Computed values

crystal & method & remark & thermochemical threshold at 0 K [eV] \\
\hline
the gas-phase dissociative ionization e⁻ + RuOCl4 → RuCl4⁺ + O + 2 e⁻ & r²SCAN-D4//ωB97X-D3(BJ) & not checked against measurements & 12.85 \\